Computed values

At the HSE06-D3(BJ) on r2SCAN+rVV10 geometries level, a bilayer of α-In2Se3-type Al2Te3 (fourfold side down) on α-In2Se3-type Al2Te3 (fourfold side up) midway between AcBbA BaAcB and AcBbA CbBaC stacking (atomic planes listed from the bottom, A/B/C for anions and a/b/c for cations) (remark: not checked against measurements; sensitive to the layer spacing, which this method didn't relax) shows an energy relative to AcBbA BaAcB stacking of 27.92 meV per unit cell.